We ran r2SCAN on GaRuSc (No. 189) and found that its density of states within about 0.4 eV of the Fermi energy is 0.496 states/eV per atom. We ran HISS+SOC on a neutral Se vacancy (site 4 of 4) in Mg2Pb5Se7 (P-1) (28-atom cell) and found that its calculated gap between the highest occupied and lowest unoccupied levels is 0.250 eV. We ran LDA on the (110) surface plane of Zn$_2$CoSc$_3$ (No. 123) (slab thickness = 9.0 Å) and found that its work function is 3.83 eV. When $\mathrm{Pb_{Cu}}$ in SnCuScS$_3$ (No. 11) (1 out of 6) is calculated with r2SCAN, the calculated widest band gap in the vicinity of the Fermi level is 0.402 eV and the calculated gap between the highest occupied and lowest unoccupied levels is 0.000 eV. When BiZnCu (No. 216) is calculated with PET-OMat-S (machine-learned potential), the ΔE$_f$ is 0.12 eV per atom. When Sn$_8$AgCu (No. 21) is calculated with LDA (VWN) (remark: doubtful: it includes the strain energy of another functional's geometry), the excess enthalpy over a mechanical mixture of Ccce AgSn$_4$ and Ccce CuSn$_4$ is 0.438 meV atom⁻¹. When a nanosheet of UNI (No. 129) (1L nanosheet) is calculated with rVV10+SOC (remark: doubtful), the work function is 4.40 eV. We ran r2SCAN+D3(BJ)-ATM on the (101) surface plane of Al$_2$Zn$_4$Ca (No. 139) (slab thickness = 8.2 Å) and found that its work function is 4.46 eV. We ran r2SCAN on the (001) surface of Ca5Pt2 (C2/c) (11.2 Å film) and found that its density of states within about 0.2 eV of the Fermi energy is 0.487 states/eV per atom. When the (11-20) surface of AgIn3 (P-6m2) (8.1 Å film) is calculated with PBEsol, the density of states within about 0.2 eV of the Fermi energy is 0.441 states/eV per atom. We ran LDA on the (001) surface plane of CsHS$_2$O$_7$ (No. 2) (slab thickness = 8.6 Å) and found that its electron affinity is 1.87 eV. We ran PBEsol on the (010) surface plane of FeYbGe (No. 12) (slab thickness = 6.1 Å) and found that its nearest-neighbor distance averaged over all atoms is 2.474 Å, its slab thickness between the outermost nuclei is 4.138 Å and its closest atom–atom distance is 2.198 Å. We ran SOGGA on the (11-20) surface plane of Al$_4$InP$_3$Sb$_2$ (No. 160) (slab thickness = 6.2 Å) and found that its E$_{vac}$ − E$_{VBM}$ is 5.11 eV. We ran PET-OMat-S (machine-learned potential) on ZnHgMg$_2$Se$_4$ (No. 82) and found that its mean atomic volume is 27.0 Å³/atom. We ran PBEsol on Sn$_2$TiSrO$_6$ (No. 99) and found that its calculated band gap E$_g$ is 1.22 eV. We ran PBEsol on the (100) surface plane of SnIr$_2$SrSb (No. 129) (slab thickness = 6.6 Å) and found that its γ$_{surf}$ is 1.05 J/m2.